* a-InGaZnO4 (cooling rate 270 K/ps), In atom (bonded to 5 O; 2.82 Å from the defect) at interstitial H (charge -1; as H on metal; nearest metals In at 1.8 Å, Zn at 2.1 Å, In at 2.8 Å, Ga at 3.1 Å and Zn at 3.3 Å): DFT (r2SCAN) (remark: not checked against measurements; a learned potential made the glass; usually not the lowest form at this charge; includes a lasting rearrangement of the glass; without the cell's charged background, about 0.2 eV higher per unit of positive charge; with the core hole its sign may differ) initial-state In 1s binding-energy shift (relative to its element's mean in the defect-free film) -0.17 eV, initial-state In 1s binding-energy shift (relative to the same atom without the defect) -0.14 eV